Simulation summary

## Nb₈Ru(101) slab (space group I4/mmm, no. 139), 9.2 Å film
r2SCAN results
work function: 3.66 eV

## SrCu₂SnSb₂ (space group P3̄m1, no. 164), Ge at the Sb position (GeSb), 1 in 8
r2SCAN results
electronic density of states near the Fermi level (within about 0.4 eV): 0.226 states/eV per atom

## Mg₆Y₂Zr(101̄0) slab (space group P6/mmm, no. 191), 7.7 Å film
HSE06 results
remark: doubtful: it includes the strain energy of another functional's geometry
γ_surf: 0.95 J/m2

## SrAg9Zn3 (space group C2/m), neutral Zn vacancy (10-fold site), 26-atom cell, from the pure elements
r2SCAN+D4 results
ΔEf: 1.03 eV

## In₂AlAs₂Sb (space group I4̄m2, no. 119)
PBEsol results
bulk elastic modulus: 55 GPa

## SrCaNiZn (space group R3m, no. 160)
PBEsol results
electronic density of states near the Fermi level (within about 0.2 eV): 0.647 states/eV per atom
Voigt–Reuss–Hill shear modulus: 10.95 GPa
isotropic Young's modulus in the Voigt–Reuss–Hill (VRH) scheme: 28.98 GPa
elastic stiffness coefficient c11: 59.72 GPa
elastic stiffness coefficient c12: 31.89 GPa
elastic stiffness coefficient c13: 13.35 GPa

## Cu3NiTe3Se (space group R3m)
PBEsol+DMFT results
long-time d-shell moment in the paramagnet (maximum over sites): 0.169 Bohr magnetons
largest instantaneous d-shell moment m_inst: 1.067 Bohr magnetons
quasiparticle mass enhancement 1/Z: 1.214

## MgYSn₂ (space group I4̄2m, no. 121)
r2SCAN results
electronic density of states near the Fermi level (within about 0.4 eV): 0.247 states/eV per atom

## Ta₂NbVN₄ (space group P6̄m2, no. 187)
SevenNet-0 (machine-learned potential) results
heat of formation: -0.95 eV atom⁻¹

## InGeTe₃ (space group R3̄, no. 148), isolated sheet, 1 layer
MACE-MPA-0+D3(BJ) (machine-learned potential) results
cleavage energy Ecl: 0.43 J/m2

## gallium diiodide(100) slab (space group C2, no. 5), 20.6 Å film
PBEsol results
γ_surf: 0.07 J/m2

## In₂S₂Se, isolated sheet
LDA results
calculated maximum gap around the Fermi energy: 0.568 eV
calculated energy separation between the highest filled and lowest empty states: 0.568 eV